[r2SCAN] trigonal ordered MgIn1.75Al0.25 in P-3m1: atomic volume = 23.5 Å³ per atom
[r2SCAN+rVV10] orthorhombic CdYbBaP2 in Cmc21: CIELAB lightness L* = 65, colour parameter a* = -1, colour coordinate b* = -5, C*ab = 5